{"formula": "Na7Al3O8", "sg": "P-1", "xc": "r2SCAN+rVV10", "theoretical density [g/cm^3]": 2.71, "E_compound − E_competing phases [meV atom⁻¹]": -10, "cohesive energy [eV/atom]": 4.73}
{"formula": "DyFe4Si2", "sg": "Pnnm", "case": "without spin polarization", "xc": "r²SCAN", "ΔE_f [eV/atom]": -0.10}
{"formula": "Ti3Zn2N", "sg": "P4132", "case": "(211) surface", "xc": "PBEsol", "surface energy per unit area [J m-2]": 2.22}
{"formula": "SbI", "sg": "C2/m", "xc": "r2SCAN+rVV10", "rigidity modulus [GPa]": 8, "modulus of elasticity [GPa]": 20}
{"formula": "YAlSe3", "sg": "Pm", "xc": "a photovoltaic cell's simulation (drift-diffusion, with HSE06's gap and AMSET on r2SCAN's bands)", "optical-to-electrical conversion efficiency under 520 nm laser irradiation [%]": 0.00}
{"formula": "ZnNi4O8", "sg": "R-3m", "xc": "spin-polarised G₀W₀@HSE06 (with r2SCAN+U's spin-orbit coupling added)", "CBM spin splitting (G0W0+SOC, HSE06 starting point) [eV]": 0.00, "QP band gap E_g (G0W0/HSE06, with SOC) [eV]": 1.63, "separation between the CBM and the lowest empty d state in spin-orbit-corrected one-shot GW starting from HSE06 [eV]": 0.00}
{"formula": "Sb2Se5", "sg": "Fdd2", "xc": "r2SCAN+rVV10", "rigidity modulus [GPa]": 11, "modulus of elasticity [GPa]": 27}
{"formula": "Co4Pd3", "sg": "I4/mmm", "xc": "r²SCAN", "ΔE_f [eV/atom]": 0.03}
{"formula": "BaCa2P2", "sg": "P-3m1", "xc": "HSE06", "calculated electronic band gap [eV]": 2.17}
{"formula": "orthorhombic MgB12C2", "xc": "HSE06", "calculated electronic band gap [eV]": 2.94}
{"formula": "(100) Hg2BeTe3 surface", "sg": "Cmc21", "xc": "r²SCAN", "ionization potential (IP) [eV]": 5.22}
{"formula": "LiMn3S6", "sg": "P-3m1", "xc": "r2SCAN+rVV10", "largest atomic magnetic moment [μ_B]": 3.39, "magnetization [T]": 0.68, "abs((N_↑ − N_↓)/(N_↑ + N_↓)) at E_F [%]": 100, "energy of the lowest non-ferromagnetic order relative to the ferromagnetic state [meV per magnetic atom]": 12}
{"formula": "wolframite-type MnMoO4", "xc": "r2SCAN+DMFT at 600 K, paramagnetic", "largest single-axis instantaneous local moment from dynamical mean-field theory [μ_B]": 4.78, "largest long-lived local moment along one axis in paramagnetic DMFT [μ_B]": 4.75, "paramagnetic DFT+DMFT gap [eV]": 1.71}
{"formula": "Nb3SiC", "sg": "Cmcm", "xc": "r²SCAN", "volume [A^3/atom]": 14.4}
{"formula": "ZrIrBi", "sg": "F-43m", "xc": "r²SCAN", "bulk modulus B_0 [GPa]": 146}
{"formula": "wolframite-type ScTaO4", "sg": "P2/c", "case": "metal: Li, role: anode", "xc": "r2SCANh", "average voltage vs. Li down to 0.05 V [V]": 0.80, "lithium storage capacity with a lower cutoff voltage of 0.05 V [mAh/g]": 462, "volume change on Li uptake down to 0.05 V [%]": 52}